amorphous InGaZnO4, Zn atom (bonded to 5 O at 1.91 to 2.13 Å), defect-free, quenched sample 6 by DFT-r2SCAN (remark: such values missed their lab check; a learned potential made the glass) => ⁶⁷Zn quadrupole coupling constant (C_Q) 18.7 MHz, quadrupolar asymmetry 0.69